Calculated properties

With PET-OMat-S (machine-learned potential), we obtain for Mn$_{3}$CrGe$_{4}$ [R3] a volume per atom of 13.9 Å3/atom. Calculations on Ti$_{3}$ZrO$_{8}$ [C222] (+1% strain applied along the [001] axis) with MACE-MPA-0 (machine-learned potential) yield an energy difference ΔE with respect to the unstrained lattice of 0.665 meV per atom and a uniaxial stress σ (positive in tension) of 1.692 GPa. With PBE, we obtain for Fe$_{2}$V$_{4}$C [Fd-3m] a formation enthalpy of -0.26 eV/atom. Calculations on Ga$_{3}$AsSb$_{2}$ [I-4m2] (in the unit cell of In$_{3}$AsSb$_{2}$) with MACE-MPA-0 (machine-learned potential) yield a frequency of the lowest Γ-point optical mode (negative values denote imaginary frequencies) of 61.36 cm⁻¹.